r²SCAN predicts that Sr₂EuSbO₆ (P2₁/c) has a calculated energy gap of 0.57 eV.
r²SCAN gives Tb3Tm (I4/mmm) a cell volume per atom of 31.6 A^3/atom.
r2SCAN+rVV10 gives Cs₂CuNbTe₄ (cesium copper niobium telluride) (Fddd) (spin polarisation off) an E_form of -0.82 eV/atom.
Meep, on r2SCAN+U with the gap of HSE06 gives Sr₂MnSbO₆ (I4/m) a polarization extinction ratio (PER) of the wire grid at 193 nm of 28.5 dB and a transmission of the wire grid at 193 nm of 29 %.
r2SCAN+U predicts that CuMg14ZnO16 (Cmmm) (remark: the magnetic order is undecided) has an energetic preference for ferromagnetism over the lowest-lying alternative ordering of -1 meV per magnetic atom.
r2SCANh predicts that Ag₂HgGeTe₃S (Cm) has a calculated energy gap of 0.76 eV.
a thermal average over PBEsol's bands (fitted to HSE06's, with spin-orbit coupling) gives zinc-blende BeTe a conductivity effective mass of holes from the HSE06 band structure of 0.397 m_e.
r²SCAN gives alpha-MnAs (P63/mmc) a density of 6.21 g/cc, a formation energy ΔEcp relative to the most competing phases of -66 meV/atom, an E_coh per atom of 3.50 eV/atom and a N(EF) of 0.40 per eV per atom. Experiment gives MnAs (P63/mmc) a density of 6.18 g/cm³.
r2SCAN+DMFT at 300 K with a fixed double counting predicts that CuNi₂O₄ (copper nickel oxide) (Fd-3m) (double counting: fixed, bands: r2scan, kelvin: 300) has a relative resistivity variation (assumed scattering rate 1/τ → 0.1/τ) of 37 % and a κe(300 K) from paramagnetic DMFT of 5.9 W m⁻¹ K⁻¹.
r²SCAN gives spinel CdAl₂O₄ a r2SCAN electron-phonon coupling constant λ at a doping of 0.05 electrons per atom of 0.235, an ω_log (r2SCAN, electron doping of 0.05 e/atom) of 36.6 meV, a Tc (anisotropic, r2SCAN, 0.05 e⁻/atom doping) of 0.0 K and a r2SCAN superconducting transition temperature at a doping of 0.05 electrons per atom of 0.0 K.
isotropic Eliashberg theory in r2SCAN predicts that ErMgAg (P-62m) has an isotropic Eliashberg Tc (r2SCAN, SOC-corrected where applicable) of 0.3 K.
r²SCAN gives ScNiH₄ (scandium nickel hydride) (Cmc2₁) an E_form of -0.45 eV/atom.
r²SCAN predicts that Ti2Sn3 (P4/m) has a largest local moment of 0.61 Bohr magnetons, a magnetic polarization J of 0.00 T, a magnitude of the spin polarization at the Fermi level of 0.00 % and an energetic preference for ferromagnetism over the lowest-lying alternative ordering of -8 meV per magnetic atom.
HSE06 predicts that LaCuW₂O₈ (lanthanum copper tungsten oxide) (P-1) has a calculated lowest direct bandgap of 2.98 eV, a calculated SOC-corrected band gap of 2.88 eV, a density of 7.05 g/cc and a formation energy ΔEcp relative to the most competing phases of 10 meV/atom.
r²SCAN predicts that Sc₂Zn₁₆Ge (scandium zinc germanide) (R3m) has an E_form of -0.19 eV/atom.
r²SCAN predicts that double perovskite Ca₂ScSbO₆ (remark: without LO-TO splitting) has an ω_max(Γ) of 750 cm⁻¹.
AMSET without the carriers' screening of phonons (r2SCAN's bands fitted to HSE06's, with spin-orbit coupling) predicts that ZrSnSe₄ (zirconium tin selenide) (P-3m1) (temperature: 600, bands: hse06, carriers: electrons, doping: 19) has a Seebeck coefficient calculated with AMSET at 600 K and an electron concentration of 10¹⁹ cm⁻³ of -410 μV/K, a maximum n-type power factor at 600 K (AMSET) of 15.7 μW/(cm K²), a peak n-type thermoelectric power factor S²σ at 600 K along the most favorable axis, from AMSET of 23.7 μW/(cm K²), a ratio of the maximum n-type power factor along the best axis to the worst-axis power factor at the same carrier concentration (AMSET, 600 K) of 60.3 and a maximum figure of merit zT under electron doping at 600 K using an assumed lattice thermal conductivity of 0.59.
r²SCAN gives chalcopyrite BeSnAs2 (I-42d) (remark: without LO-TO splitting) an ω_max(Γ) of 516 cm⁻¹.
HSE06 predicts that SiSeS (P2₁/c) has a calculated energy gap of 3.74 eV.
PBEsol predicts that KNaMg2Si4O10F2 (C2/m) has a net magnetic moment μ of 0.00 Bohr magnetons per atom.
r²SCAN predicts that the (111) face of La₂CoMnO₆ (lanthanum cobalt manganese oxide) (C2/m) has a surface formation energy of 1.43 J/m2.
r2SCAN+rVV10 gives the (110) face of In₂S₃ (indium sulfide) (I4₁md) (remark: perhaps lowered by a distortion) a surface formation energy of 0.55 J/m2.
r2SCANh predicts that MgSnAsP (Cc) (remark: without LO-TO splitting) has an ω_max(Γ) of 357 cm⁻¹.
a model fitted to full electron-phonon transport (PBEsol, on bands fitted to HSE06's) gives Cd₂ZnS₃ (cadmium zinc sulfide) (Imm2) a peak directionally averaged thermoelectric power factor for electrons, predicted by a model fit to full matrix elements of 4.0 μW/(cm K²).
r2SCANh, of the electrons alone, at long wavelengths predicts that Sc₂GeTe₄ (R-3m) has a birefringence Δn of 0.970 and a refractive index n of 3.511.
r²SCAN gives Hf2CuAl3 (R-3m) a calculated energy gap of 0.00 eV.
HSE06 gives CuZn2AlS4 (I-42m) (temperature: 300) a largest principal value of the lattice thermal conductivity tensor at room temperature (HSE06, phonon BTE) of 11.52 W m⁻¹ K⁻¹, an isotopically pure mean κL at room temperature (HSE06, BTE) of 11.21 W m⁻¹ K⁻¹, a 4ph share of the total scattering rate of heat-carrying phonons at room temperature (HSE06 phonon BTE) of 13.1 %, a phonon mean free path at which the normalized cumulative κL reaches 0.5 (BTE with HSE06, T = 300 K) of 239.6 nm, a lattice thermal conductivity κa at room temperature (Boltzmann transport, HSE06 hybrid functional) of 10.86 W m⁻¹ K⁻¹ and a b-axis lattice thermal conductivity at room temperature (HSE06, phonon BTE) of 10.86 W m⁻¹ K⁻¹.
HSE06 predicts that Bi₂WO₆ (bismuth tungsten oxide) (Aea2) has a calculated lowest direct bandgap of 3.55 eV, a density of 9.11 g/cc and a formation energy ΔEcp relative to the most competing phases of -37 meV/atom. Measurements on Bi2WO6 (Pca21) find a density of 9.5 g/cm³.
DD-r2SCANH with spin-orbit coupling predicts that LiScSeS (P3m1) has a smallest vertical gap relative to the band gap Eg, both from DD-r2SCANH of 0.62 eV.
r²SCAN predicts that the (01-12) surface of Ti2Mn4Al3 (P-3m1) has a surface formation energy of 1.77 J/m2.
r2SCAN with independent particles and HSE06's gap predicts that SrZrO₃ (strontium zirconium oxide) (Pnma) has an Abbe number of 38.6, a polarization anisotropy of the absorption onset of 0.03 eV, an IPA optical dielectric constant of 3.93, a theoretical maximum solar cell efficiency for a film 500 nm thick of 0.0 % and a linear absorption coefficient at a wavelength of 589 nm of 0.00 per μm.
r²SCAN predicts that InAlN₂ (indium aluminum nitride) (Pna2₁) has a cell volume per atom of 12.7 A^3/atom.